DFT results

Task: estimate the rev-vdW-DF2//r2SCAN+rVV10 result for the reaction Si-H* + SiH3Me → Si-SiH2Me* + H2 (SiH3Me = methylsilane) on Si0.5Ge0.5(100)-(2×1) with the dangling bond of each dimer atom saturated by one H (surface cell area 1.22 nm²) (remark: not checked against measurements; one random arrangement of the alloy; other bonds change too).
Answer: ΔEr for forming the adsorbed products from the non-interacting reactants -0.29 eV, ΔE_rxn (separated reactants → separated products) -0.25 eV and ΔE_des (gaseous product) 0.04 eV

Q: What does rev-vdW-DF2//r2SCAN+rVV10 give for the reaction O-H* + Hf(NEtMe)4 → O-Hf(NEtMe)3* + HNEtMe (Hf(NEtMe)4 = tetrakis(ethylmethylamido)hafnium) at a full inhibitor layer of bis(dimethylamino)dimethylsilane (bound by SiMe2(NMe2)2 + H* → SiC4H12N* + C2H7N; 1.7 per nm²) on amorphous HfO2 with 6.7 OH/nm² (surface cell area 1.19 nm²) (remark: not checked against measurements; a surface atom is drawn up, over an unknown barrier; one patch of a glass that a learned potential made)?
A: The ΔEr for forming the adsorbed products from the non-interacting reactants is 0.01 eV and the ΔE_rxn (separated reactants → separated products) is 0.27 eV.

Q: What does r2SCAN+rVV10//rev-vdW-DF2 give for the reaction CH3CH2CH2* → CH3CH2CH* + H* on Si-terminated C54-TiSi2(111) (remark: not checked against measurements)?
A: The reaction energy with each species adsorbed separately is 0.40 eV.

Task: estimate the HSE06-D3(BJ)//r2SCAN+rVV10 with a ωB97M-V cluster correction result for the reaction CH2CH(CH3)2* → H* + CH2C(CH3)2(g) (β-hydride elimination; the group's β H atom goes to the Si atom that bore the alkyl) at the two atoms of one dimer (Si-CH2CH(CH3)2 and Si-H) on otherwise passivated Si(001)-(2×1):H surface (cell area 2.36 nm²) (remark: not checked against measurements).
Answer: energy of the separated products relative to the initial state 1.51 eV, reaction energy (to the adsorbed products, before desorption) 1.28 eV and energy of desorption of the volatile reaction product 0.23 eV

Task: estimate the optB88-vdW//rev-vdW-DF2 result for the splitting of surface-bound HBr into adsorbed bromine and hydrogen atoms on Al/Sc-terminated Al3Sc(111) (remark: not checked against measurements).
Answer: reaction energy with each species adsorbed separately -1.93 eV

Task: estimate the optB88-vdW//r2SCAN+rVV10 result for the reaction Mo(CO)6 → Mo(CO)5* + CO* at a full inhibitor layer of thiophene (bound by thiophene → C4H4S*; 2.7 per nm²), less one molecule per cell, on W (110), bare (surface cell area 1.48 nm²) (remark: not checked against measurements; other bonds change too).
Answer: ΔEr for forming the adsorbed products from the non-interacting reactants -3.33 eV

Task: estimate the r2SCAN+rVV10 result for the reaction Ru(tmm)(CO)3 → Ru(tmm)(CO)2* + CO* (Ru(tmm)(CO)3 = tricarbonyl(trimethylenemethane)ruthenium) at a full inhibitor layer of aniline (bound by aniline → C6H6N* + ½ H2; 5.4 per nm²) on Cu (111), bare (surface cell area 1.48 nm²) (remark: not checked against measurements; a surface atom is drawn up, over an unknown barrier).
Answer: ΔEr for forming the adsorbed products from the non-interacting reactants 1.83 eV

Q: What does r2SCAN+rVV10//rev-vdW-DF2 give for the reaction Ti(NH2)(Cp)* → Ti(NH2)* + (Cp)* on N/Ti-terminated TiN(100) (remark: this method puts whole depositions too far uphill)?
A: The reaction energy with each species adsorbed separately is 1.98 eV.

Task: estimate the RPBE//rev-vdW-DF2 result for C–C bond cleavage in C2* to give 2 C* on Ru(10-15) (remark: not checked against measurements).
Answer: reaction energy with each species adsorbed separately 0.17 eV

Task: estimate the HSE06-D3(BJ)//r2SCAN+rVV10 result for the reaction O-H* + O-AlEt2* → (O)2AlEt* + C2H6 (later ligand exchange; following O-H* + AlEt3 → O-AlEt2* + C2H6; the grafted Al is bonded to one O and one OH of the surface) on amorphous InGaZnO4 with 6.9 OH/nm² (1.16 nm² supercell) (remark: not checked against measurements; one patch of a glass that a learned potential made).
Answer: reaction energy to separated products at the most favourable site found -0.32 eV

Q: What does rev-vdW-DF2//r2SCAN+rVV10 give for the reaction [C2H2N3]* + HfCp(NMe2)3 → NMe2* + [C2H2N3]Hf(C5H5)(NMe2)2 (HfCp(NMe2)3 = (cyclopentadienyl)tris(dimethylamido)hafnium) at a full inhibitor layer of 1,2,4-triazole (bound by triazole + OH* → C2H2N3* + H2O; 3.4 per nm²), less one molecule per cell, on amorphous SiO2 with 4.1 OH/nm² (surface cell area 1.45 nm²) (remark: not checked against measurements; one patch of a glass that a learned potential made; the by-product is still bonded; the slab has a lower form)?
A: The reaction energy from separated reactants to an intermediate with the byproduct still bound is -0.84 eV.

Task: estimate the RPBE//rev-vdW-DF2 result for the decomposition of surface-bound SiHCl3 to surface-bound SiHCl2 and chlorine adatom on Ir(111) (remark: not checked against measurements).
Answer: reaction energy with each species adsorbed separately -0.84 eV